Calculated properties

DFT (LDA) gives Na4SrTe2F2 [P4/mmm] (remark: doubtful: it includes the strain energy of another functional's geometry) a ΔHf of -1.6 eV per atom.
DFT-PBEsol predicts that NaCuPS₄ [I4̄, no. 82] has a ΔHf of -0.4 eV per atom.
DFT-PBEsol predicts that intermetallic Pt₃AuBi₈ [R3̄, no. 148] has a ΔHf of -0.2 eV per atom.
DFT-r2SCAN predicts that intermetallic MoAg [Pmma, no. 51] has a ΔHf of 0.5 eV per atom.